- L21 Ru2TiSi, holes: r2SCAN with spin–orbit coupling (remark: The undoped crystal's own electrons and holes change the coefficient by 10 μV/K or more up to 10¹⁹ per cm³ at 300 K, up to 10¹⁹ at 600 K and up to 10²⁰ at 900 K, and the second set's often at heavier doping and lower temperature too. Those values hang on the gap, and on giving electrons and holes the same relaxation time. HSE06 gives these bands a gap of 0.71 eV) (PF/τ)_max (300 K, abs(S) ≥ 100 μV/K) 5.5 ×10¹⁰ W/(m K² s)